amorphous InGaZnO<sub>4</sub> quenched at 270 K/ps, In atom (bonded to 5 O at 2.04 to 2.34 Å), sample 5, generated by quenching, no defect introduced
functional: r2SCAN meta-GGA
remark: such values missed their lab check, which had only other elements; a learned potential made the glass; the sign means little, as η is near 1
¹¹⁵In quadrupolar coupling constant C_Q: -291 MHz
quadrupolar asymmetry parameter η<sub>Q</sub>: 0.90